First-principles data

crystal & symmetry & case & theory & result \\
\hline
Al$_5$InSrBa$_4$ & No. 187 & La on the Ba site (14-fold site), on 1 of 12 sublattice sites & PBEsol & electronic DOS in a window of about ±0.4 eV centered on the Fermi energy 0.658 states/eV per atom \\
CoCr$_8$ & No. 139 & neutral C interstitial defect, supercell size: 27 atoms & r2SCAN & electronic DOS in a window of about ±0.4 eV centered on the Fermi energy 0.798 states/eV per atom; spin polarisation near the Fermi level -1.87 %; net magnetic moment of the simulation cell (spin only) 7.327 Bohr magnetons; maximum local spin moment 1.702 Bohr magnetons \\
Al$_5$Pd & No. 140 & neutral vacant Al site (10-fold site), supercell size: 48 atoms & r2SCAN & electronic DOS in a window of about ±0.4 eV centered on the Fermi energy 0.283 states/eV per atom \\
Sc$_2$PAs & No. 166 & - & r2SCAN+rVV10+SOC & electronic DOS in a window of about ±0.4 eV centered on the Fermi energy 0.123 states/eV per atom \\
AlNi$_2$O$_4$ & No. 141 & neutral B interstitial defect, supercell size: 28 atoms & v2-sregTM & electronic DOS in a window of about ±0.4 eV centered on the Fermi energy 0.265 states/eV per atom; spin polarisation near the Fermi level 57.42 %; net magnetic moment of the simulation cell (spin only) 15 Bohr magnetons; maximum local spin moment 1.603 Bohr magnetons \\
Pd$_2$TeSe$_6$ & No. 162 & Pb on the Pd site, on 1 of 6 sublattice sites & PBEsol & electronic DOS in a window of about ±0.4 eV centered on the Fermi energy 0.498 states/eV per atom \\
Al$_4$AuPd$_3$Ca$_2$ & No. 115 & Zr on the Ca site, on 1 of 8 sublattice sites & PBEsol & electronic DOS in a window of about ±0.4 eV centered on the Fermi energy 0.538 states/eV per atom \\
Ti$_5$Ge$_3$ & No. 193 & Ni on the Ge site, on 1 of 12 sublattice sites & AM05 & electronic DOS in a window of about ±0.4 eV centered on the Fermi energy 0.818 states/eV per atom \\